Calculated properties

LAK on r2SCAN geometries run on InGaZnO4 in a low-density amorphous state at 5.24 g/cm³, O atom (bonded to 2 In and 2 Zn; 3.78 Å from the defect) at interstitial H (charge +1; as a hydroxyl; nearest metals Ga at 2.4 Å, Zn at 2.4 Å, In at 3.1 Å, Ga at 3.3 Å and Ga at 3.3 Å) (remark: such values missed their lab check; a learned potential made the glass) finished: ¹⁷O NMR quadrupolar coupling parameter C_Q = 2.33 MHz
LAK on r2SCAN geometries run on amorphous InGaZnO_x (In/Ga/Zn molar ratio 4/2/3), O atom (bonded to 3 In and 1 Zn at 2.00 to 2.23 Å), non-defective cell, melt-quench realization 5 (remark: such values missed their lab check; a learned potential made the glass; the sign means little, as η is near 1) finished: ¹⁷O NMR quadrupolar coupling parameter C_Q = -2.29 MHz
LAK on r2SCAN geometries run on amorphous Ga-Zn mixed oxide with a molar Ga-to-Zn ratio of 1:5, O atom (bonded to 1 Ga and 3 Zn at 1.87 to 2.03 Å), non-defective cell, melt-quench realization 1 (remark: such values missed their lab check; a learned potential made the glass; the sign means little, as η is near 1) finished: ¹⁷O NMR quadrupolar coupling parameter C_Q = -2.43 MHz
LAK on r2SCAN geometries run on amorphous In-Zn mixed oxide with a molar In-to-Zn ratio of 1:3, O atom (bonded to 1 In and 3 Zn; 3.28 Å from the defect) (the higher in coupling of 2 such) at an O vacancy holding one H (charge -1; as H on metal; the missing O was bonded to 4 Zn; nearest metals Zn at 1.3 Å, Zn at 1.7 Å, Zn at 1.7 Å, Zn at 2.8 Å and In at 3.3 Å) (remark: such values missed their lab check; a learned potential made the glass; it may ionize in a larger cell; metals trap two of the electrons, and in HSE06 such forms are almost never as stable as charge +1; includes a lasting rearrangement of the glass) finished: ¹⁷O NMR quadrupolar coupling parameter C_Q = -2.55 MHz